Simulation summary

HSE run on pyrite-type GeN2, fluorine on the nitrogen site, 6.25% F doping finished: cell parameter a = 4.687 Å, average distance from the dopant site to its nearest neighbor = 2.016 Å, change in cell volume per atom = 1.919 %
GGA-PBEsol run on monoclinic Fe-Zn-Ga compound Fe4ZnGa (C2/m) finished: lowest optical-branch frequency at the BZ center (negative for an imaginary mode) = 109.7 cm^-1